Simulation summary

| Crystal | Symmetry | expt. | Theory | Result |
|---|---|---|---|---|
| tetragonal LaMg$_{2}$Si$_{2}$ | #139 | - | r²SCAN | rigidity modulus 46.9 GPa; modulus of elasticity in tension 115 GPa; ν 0.22; mass per unit volume 3.74 g/cm3; B 69.2 GPa; universal anisotropy index A^U 0.06 |
| monoclinic lanthanum oxyorthosilicate | #15 | La2SiO5 (P21/c): refractive index = 1.855 (at 589 nm, middle principal value) | r2SCAN shifted to the HSE06 gap | refractive index for 589 nm light polarised at an angle of 18° to the a-axis 1.83; index of refraction for b-polarized light (589 nm) 1.83; refractive index n for 589 nm light polarised at 13° to the c axis 1.86 |
| Ca7MnN6 | Pbcn | - | HSE | calculated minimum vertical gap between the valence and conduction bands 1.37 eV |
| orthorhombic K$_{2}$TlCaBr$_{5}$ | #36 | - | r2SCAN+rVV10 | mean atoms-in-molecules (AIM) basin volume for K 22.6 Å^3; mean atoms-in-molecules (AIM) basin volume for Tl 34.7 Å^3; mean atoms-in-molecules (AIM) basin volume for Ca 13.9 Å^3; mean atoms-in-molecules (AIM) basin volume for Br 42.8 Å^3 |
| trigonal In$_{2}$Al$_{4}$O$_{9}$ | #165 | - | r²SCAN | mean atoms-in-molecules (AIM) basin volume for In 11.1 Å^3; mean atoms-in-molecules (AIM) basin volume for Al 3.3 Å^3; mean atoms-in-molecules (AIM) basin volume for O 12.4 Å^3 |
| K3ScNb2O8 | P-3m1 | - | r²SCAN | formation energy from the elements -2.82 eV/atom |
| rhombohedral Ag$_{6}$Ga$_{8}$Sn | #148 | - | r²SCAN | average Bader charge of Ag -0.15 e; average Bader charge of Ga 0.07 e; average Bader charge of Sn 0.30 e |
| Er3Ru4Si12 | Cmce | - | r²SCAN | second-order elastic constant C$_{44}$ 97.7 GPa; second-order elastic constant C$_{55}$ 97.6 GPa; second-order elastic constant C$_{66}$ 94.8 GPa |